DFT (r2SCAN) run on Ca2Rh2Zn3 (C2/m) finished: electronic DOS at the Fermi energy = 0.42 per eV per atom
DFT (r2SCAN) run on MgRh2PdB (P4/mmm) finished: electronic DOS at the Fermi energy = 0.63 per eV per atom